{"formula": "tetragonal V3W4Cr", "sg": "P4/mmm, tetragonal", "xc": "DFT-r2SCAN", "unscreened plasma energy of the conduction electrons [eV]": 6.70, "minimum unscreened plasma energy over polarizations [eV]": 6.10, "lowest bulk plasmon energy [eV]": 12.21, "total solar absorptance of an opaque surface [%]": 36, "T_vis of a 10 nm film [%]": 16, "spectral extent of optical hyperbolicity [eV]": 0.00}
{"formula": "orthorhombic Sr2AgZn3", "sg": "Fmmm, orthorhombic", "xc": "DFT-r2SCAN", "unscreened plasma energy of the conduction electrons [eV]": 4.94, "minimum unscreened plasma energy over polarizations [eV]": 4.45, "lowest bulk plasmon energy [eV]": 9.81, "plasmonic FOM (−Re ε/Im ε) at 633 nm": 1.6, "total solar absorptance of an opaque surface [%]": 27, "T_vis of a 10 nm film [%]": 46}
{"formula": "trigonal ordered Ta0.75Nb0.25V2", "sg": "P3m1, trigonal", "xc": "DFT-r2SCAN", "unscreened plasma energy of the conduction electrons [eV]": 2.57, "minimum unscreened plasma energy over polarizations [eV]": 2.31, "lowest bulk plasmon energy [eV]": 9.95, "total solar absorptance of an opaque surface [%]": 37, "T_vis of a 10 nm film [%]": 10, "spectral extent of optical hyperbolicity [eV]": 0.00}
{"formula": "orthorhombic Ca4InSi3", "sg": "Pmm2, orthorhombic", "xc": "DFT-r2SCAN", "unscreened plasma energy of the conduction electrons [eV]": 2.45, "minimum unscreened plasma energy over polarizations [eV]": 0.60, "lowest bulk plasmon energy [eV]": 12.82, "total solar absorptance of an opaque surface [%]": 58, "T_vis of a 10 nm film [%]": 32, "spectral extent of optical hyperbolicity [eV]": 0.34}